We ran DFT (r2SCAN) on O vacancy near the amorphous Al2O3/amorphous InGaZn4O7 interface (2.6 Å into the amorphous InGaZn4O7 from interface 2, total charge +2, reaction: H in the O vacancy + H on a nearby anion → the vacancy + H2) (remark: one path at one site in one model; the reactants have a lower arrangement; only H's modes are counted; not checked against measurements) and found that its zero-point correction to the forward barrier (with hydrogen) is -0.117 eV, its zero-point correction to the forward barrier (with deuterium) is -0.083 eV, its zero-point correction to the reverse barrier (with hydrogen) is -0.050 eV, its zero-point correction to the reverse barrier (with deuterium) is -0.035 eV, its zero-point correction to the reaction energy (with hydrogen) is -0.067 eV and its zero-point correction to the reaction energy (with deuterium) is -0.047 eV. When near-interface regular oxygen atom, a-HfO2 on a-InGa3Zn2O8 (5.5 Å into the amorphous HfO2 from interface 2, total charge +1, reaction: O-H → H on another O, sought towards the channel's middle) is calculated with DFT (r2SCAN) (remark: one path at one site in one model; only H's modes are counted, with one too many at the saddle; not checked against measurements), the zero-point correction to the forward barrier (with hydrogen) is 0.011 eV, the zero-point correction to the forward barrier (with deuterium) is 0.008 eV, the zero-point correction to the reverse barrier (with hydrogen) is -0.012 eV, the zero-point correction to the reverse barrier (with deuterium) is -0.009 eV, the zero-point correction to the reaction energy (with hydrogen) is 0.024 eV and the zero-point correction to the reaction energy (with deuterium) is 0.017 eV. When O vacancy near the amorphous SiO2/amorphous InGaZnO4 interface (model 2) (1.2 Å into the amorphous InGaZnO4 from interface 1, total charge +1, reaction: H in the O vacancy → the vacancy + H on a nearby anion) is calculated with DFT (r2SCAN) (remark: one path at one site in one model; the products have a lower arrangement; only H's modes are counted; not checked against measurements), the zero-point correction to the forward barrier (with hydrogen) is -0.059 eV, the zero-point correction to the forward barrier (with deuterium) is -0.042 eV, the zero-point correction to the reverse barrier (with hydrogen) is -0.181 eV, the zero-point correction to the reverse barrier (with deuterium) is -0.128 eV, the zero-point correction to the reaction energy (with hydrogen) is 0.122 eV and the zero-point correction to the reaction energy (with deuterium) is 0.086 eV. We ran DFT (r2SCAN) on a Si dangling bond with three Si back-bonds near the SiO2/Si0.75Ge0.25(001) interface, the Si0.75Ge0.25 strained to Si (0.8 Å into the Si0.75Ge0.25 from interface 2, total charge -1, reaction: Si-H → H in one of that atom's back bonds) (remark: one path at one site in one model; a carrier stays in the bands, so the reacting atoms have another charge; only H's modes are counted; the same calculation in HSE06 missed its lab check) and found that its zero-point correction to the forward barrier (with hydrogen) is -0.059 eV, its zero-point correction to the forward barrier (with deuterium) is -0.041 eV, its zero-point correction to the reverse barrier (with hydrogen) is -0.033 eV, its zero-point correction to the reverse barrier (with deuterium) is -0.023 eV, its zero-point correction to the reaction energy (with hydrogen) is -0.026 eV and its zero-point correction to the reaction energy (with deuterium) is -0.018 eV.